DFT results

[r²SCAN] Mg2 N4 Nb1 Ti1 (P2/m, monoclinic): product of resistivity and electron mean free path along the least favourable axis = 28.8 ×10⁻¹⁶ Ω m²
[r²SCAN] Co1 P1 Y1 (P63/mmc, hexagonal): 450 nm reflectance = 38 %, 550 nm reflectance = 57 %, 633 nm reflectance = 60 %, 650 nm reflectance = 61 %
[r2SCAN+rVV10] C6H5NO7PbS (P-1, triclinic): me* = 9.10 m₀
[r²SCAN] Ca1 Mg1 Pd2 (P4/mmm, tetragonal): imaginary part of the interband dielectric function at 0.5 eV = 63, imaginary part of the interband dielectric function at 0.75 eV = 70, imaginary part of the interband dielectric function at 1 eV = 45, imaginary part of the interband dielectric function at 1.25 eV = 19, imaginary part of the interband dielectric function at 1.5 eV = 11, imaginary part of the interband dielectric function at 2 eV = 8.3
[r²SCAN] Rh5 Zr3 (Cmcm, orthorhombic): bare conduction-electron plasma energy Ep = 2.78 eV, smallest eigenvalue of the unscreened plasma frequency tensor = 2.69 eV, lowest plasmon energy ħω_pl = 10.90 eV, opaque-surface solar absorptance α_sol = 42 %, T_vis of a 10 nm film = 19 %, width of the hyperbolic frequency range = 0.00 eV
[r2SCAN shifted to the HSE06 gap] Ca7 Mn1 N6 (Pbcn, orthorhombic): computed absorption threshold measured from the band-gap energy = 0.01 eV, absorption threshold for vertical transitions at α = 10 μm⁻¹ = 1.47 eV, α_dir(589 nm) = 8.9 per μm, ideal PCE at 0.5 μm absorber thickness (direct transitions only) = 32.4 %
[r2SCAN + SOC] B15 Na1 (I212121, orthorhombic): hole-band spin splitting = 1 meV, energy separation of the spin-split conduction bands = 0.00 meV
[r2SCAN+rVV10] C18H20N2Se2 (P-1): shortest C–H bond length = 1.08 angstrom, shortest C–N bond length = 1.27 angstrom, first-neighbor distance r(C–C) = 1.38 angstrom, shortest C–Se bond length = 1.90 angstrom
[r2SCAN+U] F9 Mn2 Ni1 Tl3 (P-3m1, trigonal): magnetic moment = 0.0 Bohr magnetons per atom
[r2SCAN+rVV10] Cu1 Sr1 (R-3m, rhombohedral): bulk modulus B0 = 26 GPa
[r²SCAN] Ag2 Ca4 Sr1 (P21/m, monoclinic): strontium 4d density of states at the Fermi energy per eV per strontium atom = 0.84, calcium 3d density of states at the Fermi energy per eV per calcium atom = 0.66, silver 4d density of states at the Fermi energy per eV per silver atom = 0.030
[r2SCAN + SOC] La1 Na1 O4 Ti1 (P4/nmm, tetragonal): hole-band spin splitting = 0.00 meV, VB spin-splitting coefficient α = 0.00 eV Å, energy separation of the spin-split conduction bands = 0.00 meV, conduction-band spin-splitting coefficient α = 0.00 eV Å